Calculated properties

At the GGA-PBEsol level, Sn3Si5 (P-4m2) shows a cell volume per atom of 25.0 Å³/atom. At the GFN1-xTB (tight binding) level, cubic Ni3 Si1 (Pm-3m, #221) (-1.6% uniaxial strain along [110]) shows a cell volume per atom of 12.5 Å³/atom. According to MACE-MPA-0 (machine-learned potential), RuRhAgAl (F-43m) (remark: without LO-TO splitting) has a highest phonon wavenumber at q = 0 (without LO–TO splitting) of 233 cm-1. At the GGA-PBEsol level, TaN (P63/mmc) shows an elastic constant C13 of 193.4 GPa, an elastic constant C33 of 672.4 GPa, an elastic constant C44 of 230.0 GPa, a Poisson's ratio (Voigt–Reuss–Hill average) of 0.241, a vL (polycrystal) of 6.577 km/s and a shear sound speed (polycrystalline) of 3.840 km/s. At the GGA-PBEsol level, rock-salt NaBr (Fm-3m) (-0.5% biaxial strain in the (110) plane) shows a mh* (harmonic average over directions) of 0.952 m_e, an energy difference ΔE with respect to the unstrained lattice of 0.176 meV/atom and a direction-averaged in-plane stress σip (positive for tension) of -0.204 GPa. At the GGA-PBE level, TiMoGe2 (P4mm) shows a cell volume per atom of 15.7 Å³/atom. At the GGA-PBEsol level, fcc Ca (-4.5% biaxial strain in the (001) plane) shows a product of resistivity and electron mean free path in the ab plane of 13.17 10⁻¹⁶ Ω m², a c-axis resistivity scaling figure of merit (ρ0λ) of 13.75 10⁻¹⁶ Ω m², an energy difference ΔE with respect to the unstrained lattice of 12.09 meV/atom and a direction-averaged in-plane stress σip (positive for tension) of -1.181 GPa. At the GGA-PBEsol level, diamond (C) (at 8 GPa) shows a Poisson's ratio (Voigt–Reuss–Hill average) of 0.090, a vL (polycrystal) of 18.26 km/s, a shear sound speed (polycrystalline) of 12.26 km/s and a θD from the mean sound velocity of 2254 K. In experiments on C (cubic, Fd-3m) at ambient pressure, the longitudinal speed of sound is 18.2 km/s. In experiments on C (diamond, Fd-3m) at ambient pressure, the Poisson's ratio is 0.07 (indenter), the transverse speed of sound is 12.8 km/s and the Debye temperature is 2230 K. At the PET-OMAD-S (machine-learned potential) level, zinc-blende BeSe (F-43m, #216) shows a Poisson's ratio (Voigt–Reuss–Hill average) of 0.224, a vL (polycrystal) of 5.769 km/s, a shear sound speed (polycrystalline) of 3.441 km/s and a θD from the mean sound velocity of 442.0 K. At the GGA-PBE level, hexagonal Al1 Ti1 (P-6m2, #187) (3 + 3 superlattice) shows a cell volume per atom of 16.9 Å³/atom. At the GFN1-xTB (tight binding) level, rhombohedral Ga1 In1 N2 (R-3m, #166) (-1% biaxial strain in the (0001) plane) shows an energy difference ΔE with respect to the unstrained lattice of 1.597 meV/atom and a direction-averaged in-plane stress σip (positive for tension) of -2.073 GPa. According to r2SCAN meta-GGA, tetragonal Ge1 Na1 Zn1 (P4/nmm, #129) (remark: doubtful) has a near-Fermi-level density of states (DOS, window half-width ≈ 0.2 eV) of 0.284 states/eV per atom.